Simulation summary

Q: What does PBEsol give for a film with its surfaces parallel to the (110) planes of MgSc2Ir (about 9 Å thick (on the ordered crystal's own axes))?
A: The electron work function is 3.62 eV.